First-principles data

Al4 Cu1 Mo8 Nb2 Pt1 in Cm by DFT (PBEsol) → atomic volume 15 A^3/atom
Cl2 Fr1 K1 in R-3m by r2SCAN meta-GGA → heat of formation -2.2 eV per atom
Cs1 Pd1 Rb1 S2 in Imm2 by DFT (PBEsol) → heat of formation -0.9 eV per atom
Fe1 Ni1 Pd1 in P-6m2 by DFT (PBEsol) → electronic density of states near the Fermi level (within about 0.4 eV) 0.839 states/eV per atom, spin polarization near the Fermi level -52.50 %, maximum atom-resolved spin moment 2.865 Bohr magnetons
Br6 Cs2 Ge1 in Fm-3m, (110) slab, film thickness 15.1 Å by HSE06 hybrid DFT → theoretical E_g^dir 2.232 eV
Ga6Te4SeS in Cm, sheet, 1 layer by HSE06+D3(BJ) (remark: doubtful) → ionization potential 5.7 eV
MoW5Ir4Ni2 in Cm by r2SCAN meta-GGA → D_calc 18.24 g/cm^3, ⟨d_NN⟩ 2.683 angstrom, cell parameter a 26.70 angstrom, lattice parameter b 2.754 angstrom, length of lattice vector c 4.785 angstrom, β (conventional cell) 100.3 degrees
tungsten digermanide in Pnma, (001) slab, film thickness 12.8 Å by r2SCAN meta-GGA → ⟨d_NN⟩ 2.584 angstrom, slab thickness between the outermost nuclei 11.15 angstrom, minimum interatomic distance 2.524 angstrom
Mo2 Ta5 in R-3m, (0001) slab, film thickness 6.5 Å by HSE06 hybrid DFT (remark: doubtful: it includes the strain energy of another functional's geometry) → specific surface energy 3.7 J m-2
lutetium pyrosilicate in P43212 by r2SCAN+D3(BJ)-ATM (remark: doubtful: it includes the strain energy of another functional's geometry) → heat of formation -3.5 eV per atom
ordered PdSe0.5S1.5 in P21, (100) slab, film thickness 11.5 Å by rev-vdW-DF2 (remark: doubtful) → WF 4.8 eV
Al6 Cu3 Ni1 in P3m1, (11-20) slab, film thickness 6.1 Å by DFT (PBEsol) → specific surface energy 1.3 J m-2
C1 Cr4 Cu2 N1 in Pmm2 by PET-OMat-S (machine-learned potential) → θ_D from the mean sound velocity 406.8 K
Al1 Ga4 In1 in C2/m, (100) slab, film thickness 13.5 Å by WC → theoretical bandgap energy 0.0 eV
B7 C1 La1 in P-6m2 by WC → theoretical bandgap energy 0.0 eV
Al3 Cu2 Mo1 in Imm2 by HSE06 hybrid DFT → atomic volume 14 A^3/atom